Simulation summary

[WO2(HPO4)(OH)(H2O)2]⁻ = [WO2(HPO4)(OH)2(H2O)]²⁻ + H⁺ (aqueous), ligand, in any protonation state: phosphate
functional: PBE0-D3(BJ)/SMD//B3LYP-D4 with no outer waters and a literature proton hydration energy
remark: the same calculation in ωB97M-V/SMD missed its lab check; the method's mean absolute error on like measurements is 4.1 log units
ionisation constant pKa at 25 °C: 5.9

dissociation of aqueous [CoCl2(H2O)4] into [CoCl2(OH)(H2O)2]⁻, H⁺ and H2O
functional: LC-ωPBE-D3(BJ)/SMD//B3LYP-D4 with no outer waters and a literature proton hydration energy
remark: the same calculation in ωB97M-V/SMD missed its lab check; the method's mean absolute error on like measurements is 4.1 log units
ionisation constant pKa at 25 °C: 10.2

acid dissociation [Sb(C2H3O2)(OH)2(H2O)] ⇌ [Sb(C2H3O2)(OH)3]⁻ + H⁺ in water, ligand, in any protonation state: acetate
functional: DLPNO-CCSD(T)/CBS//B3LYP-D4 plus ωB97M-V/SMD solvation with no outer waters and a literature proton hydration energy
remark: the same calculation in ωB97M-V/SMD missed its lab check; the method's mean absolute error on like measurements is 4.4 log units
ionisation constant pKa at 25 °C: 7.6

[WO2(C6H6O7)(OH)]⁻ = [WO2(C6H5O7)(OH)]²⁻ + H⁺ (aqueous), ligand, in any protonation state: citrate
functional: ωB97M-V/SMD//B3LYP-D4 with no outer waters and a literature proton hydration energy
remark: this method missed its lab check; the method's mean absolute error on like measurements is 4.1 log units
ionisation constant pKa at 25 °C: -1.2
standard reaction free energy ΔG° at 25 °C: -6.8 kJ mol⁻¹